| formula | symmetry | system | functional | remark | result |
|---|---|---|---|---|---|
| AmOCl (americium oxychloride) | P4/nmm, No. 129 | neutral missing oxygen atom (v_O), 24-atom supercell | r2SCAN meta-GGA | - | net μ_spin per cell 50 Bohr magnetons; max. atomic spin moment m_s 6.248 Bohr magnetons |
| Mn2CuAs2O8 | P-1 | neutral O vacancy (site 2 of 4), 26-atom cell | vdW-DF2 | - | net μ_spin per cell 18 Bohr magnetons; max. atomic spin moment m_s 4.368 Bohr magnetons |
| ZnTiF6 (zinc hexafluorotitanate) | Fm-3m, No. 225 | neutral missing zinc atom (v_Zn), 32-atom supercell | GGA-PBEsol | - | net μ_spin per cell 2 Bohr magnetons; max. atomic spin moment m_s 0.185 Bohr magnetons |
| ordered Na0.5Li0.5YF4 | Cmcm, No. 63 | neutral missing fluorine atom (v_F) (next to 1 Li, 1 Na and 2 Y), 24-atom supercell | r2SCAN meta-GGA | - | net μ_spin per cell 1 Bohr magnetons; max. atomic spin moment m_s 0.083 Bohr magnetons |
| Co2S25 (cobalt sulfide) | P1, No. 1 | pair in the far arrangement | TASK | doubtful: the moment doesn't fit the electron count, so bands are partly filled on this k-mesh | net μ_spin per cell 2.17 Bohr magnetons; max. atomic spin moment m_s 1.935 Bohr magnetons |
| CdIn2O4 | I41/amd | Ag substituting for In, 1 in 8 | PBEsol+SOC | - | net μ_spin per cell 1.994 Bohr magnetons; max. atomic spin moment m_s 0.667 Bohr magnetons; largest magnitude of the atomic orbital moment μ_L 0.099 Bohr magnetons |
| NaNdTiO4 | P4/nmm | Cl substituting for O (4-fold site), 6.25% Cl | GGA-PBEsol | doubtful | net μ_spin per cell 12.75 Bohr magnetons; max. atomic spin moment m_s 2.937 Bohr magnetons |
| NiRhF6 (nickel rhodium fluoride) | R-3, No. 148 | neutral fluorine self-interstitial (F_i), 32-atom supercell | r2SCAN+rVV10 | - | net μ_spin per cell 11 Bohr magnetons; max. atomic spin moment m_s 1.801 Bohr magnetons |
| Cr2TiO4 | C2/c | Ga substituting for Ti, 1 in 4 | HSE06 hybrid DFT | doubtful | net μ_spin per cell 0.000 Bohr magnetons; max. atomic spin moment m_s 3.603 Bohr magnetons |
| RbKAuSb | Amm2 | Si substituting for Sb (10-fold site), 1 in 8 | r2SCAN meta-GGA | - | net μ_spin per cell 1 Bohr magnetons; max. atomic spin moment m_s 0.199 Bohr magnetons |
| Zr5MnSb3 | P63/mcm | Ti substituting for Zr (8-fold site), 1 in 20 | r2SCAN meta-GGA | doubtful | net μ_spin per cell 9.818 Bohr magnetons |
| triclinic La₆OsI₁₀ | P1̄ | neutral antisite osmium on the iodine sublattice (site 4 of 5), 34-site supercell | r2SCAN meta-GGA | - | net μ_spin per cell 1 Bohr magnetons; max. atomic spin moment m_s 0.076 Bohr magnetons |
| Ba3NiO4 (barium nickel oxide) | R-3c, No. 167 | chromium substitutional on nickel (Cr_Ni), substitution level 1/4 | EV93 | - | net μ_spin per cell 8.005 Bohr magnetons; max. atomic spin moment m_s 1.972 Bohr magnetons |
| AlBP2 | Pmn2_1, No. 31 | zinc substitutional on aluminum (Zn_Al), substitution level 1/8 | HSE06 hybrid DFT | doubtful | net μ_spin per cell 0.250 Bohr magnetons; max. atomic spin moment m_s 0.020 Bohr magnetons |
| Sc-Co-Ni compound Sc4CoNi3 | P4/mmm, No. 123 | iron substitutional on nickel (Fe_Ni) (site 2 of 2), substitution level 1/12 | MS-B86bl | doubtful | net μ_spin per cell 3.47 Bohr magnetons |
| Rb2AsP2 | Fmmm | neutral Rb vacancy (8-fold site), 50-atom cell | GGA-PBEsol | doubtful | net μ_spin per cell 0.463 Bohr magnetons; max. atomic spin moment m_s 0.014 Bohr magnetons |
| In6P4AsSb | C2 | neutral P vacancy (site 4 of 4), 36-atom cell | HSE12s | doubtful | net μ_spin per cell 1 Bohr magnetons |
| PdSiS2Se | C2/m, No. 12 | phosphorus substitutional on selenium (P_Se), substitution level 1/6 | r2SCAN+rVV10 | - | net μ_spin per cell 1 Bohr magnetons; max. atomic spin moment m_s 0.321 Bohr magnetons |
| tetragonal lead titanium oxide | - | arsenic substitutional on oxygen (As_O) (1-fold site), substitution level 1/18 | GGA-PBEsol | doubtful: the moment doesn't fit the electron count, so bands are partly filled on this k-mesh | net μ_spin per cell 0.861 Bohr magnetons; max. atomic spin moment m_s 0.234 Bohr magnetons |
| Mg25Mn2Se27 (magnesium manganese selenide) | R3m, No. 160 | pair in the far arrangement | PBEsol+U | - | net μ_spin per cell 10.01 Bohr magnetons; max. atomic spin moment m_s 4.556 Bohr magnetons |
| MgMoN2 | P63/mmc | Na substituting for Mo, 1 in 8 | r2SCAN+D3(BJ) | doubtful: the moment doesn't fit the electron count, so bands are partly filled on this k-mesh | net μ_spin per cell 1.323 Bohr magnetons; max. atomic spin moment m_s 0.230 Bohr magnetons |
| CaMg2S3 (calcium magnesium sulfide) | P-3m1, No. 164 | neutral missing calcium atom (v_Ca), 24-atom supercell | DFT-LDA | doubtful: the moment doesn't fit the electron count, so bands are partly filled on this k-mesh | net μ_spin per cell 1.711 Bohr magnetons; max. atomic spin moment m_s 0.224 Bohr magnetons |
| ordered InSe0.5S0.5 | P-6m2, No. 187 | phosphorus substitutional on selenium (P_Se), doped with 25% phosphorus | DFT-LDA | doubtful | net μ_spin per cell 0.000 Bohr magnetons; max. atomic spin moment m_s 0.000 Bohr magnetons |
| TeSO4 | Cc, No. 9 | neutral interstitial lithium (Li_i), 24-atom supercell | DFT-LDA | - | net μ_spin per cell 0.999 Bohr magnetons; max. atomic spin moment m_s 0.385 Bohr magnetons |
| CdS (cadmium(II) sulfide) | P6_3mc, No. 186 | neutral missing cadmium atom (v_Cd) (site 1 of 2), 32-atom supercell | GGA-PBEsol | doubtful: the moment doesn't fit the electron count, so bands are partly filled on this k-mesh | net μ_spin per cell 0.700 Bohr magnetons; max. atomic spin moment m_s 0.084 Bohr magnetons |
| AgNCO | Cmcm, No. 63 | chromium substitutional on silver (Cr_Ag), doped with 25% chromium | PBEsol+SOC | doubtful: the moment doesn't fit the electron count, so bands are partly filled on this k-mesh | net μ_spin per cell 4.049 Bohr magnetons; max. atomic spin moment m_s 3.567 Bohr magnetons; largest magnitude of the atomic orbital moment μ_L 0.021 Bohr magnetons |
| Ba2HfTe4 (barium hafnium telluride) | P2_1/m, No. 11 | vanadium substitutional on hafnium, substitution level 1/4 | TM | - | net μ_spin per cell 1 Bohr magnetons; max. atomic spin moment m_s 1.061 Bohr magnetons |
| RbKS (rubidium potassium sulfide) | Pnma, No. 62 | calcium substitutional on rubidium (Ca_Rb), substitution level 1/8 | r2SCAN+D3(BJ)-ATM | - | net μ_spin per cell 0.996 Bohr magnetons; max. atomic spin moment m_s 0.130 Bohr magnetons |
| Na2Ti6O13 (sodium hexatitanate) | C2/m, No. 12 | neutral missing oxygen atom (v_O) (site 2 of 7), 42-atom supercell | r2SCAN meta-GGA | - | net μ_spin per cell 2 Bohr magnetons; max. atomic spin moment m_s 0.370 Bohr magnetons |
| Al2O3 | P63/mmc | neutral Al vacancy (6-fold site), 40-atom cell | r2SCAN+D3(BJ) | - | net μ_spin per cell 3 Bohr magnetons; max. atomic spin moment m_s 0.455 Bohr magnetons |
| SrCaSi (strontium calcium silicide) | P31m, No. 157 | zinc substitutional on silicon (Zn_Si) (next to 6 Ca and 3 Sr), substitution level 1/9 | HSEsol | - | net μ_spin per cell 3.998 Bohr magnetons; max. atomic spin moment m_s 0.162 Bohr magnetons |
| Ba3SrNb2O9 (barium strontium niobium oxide) | P-3m1, No. 164 | magnesium substitutional on niobium (Mg_Nb), substitution level 1/4 | r2SCAN meta-GGA | - | net μ_spin per cell 3.001 Bohr magnetons; max. atomic spin moment m_s 0.797 Bohr magnetons |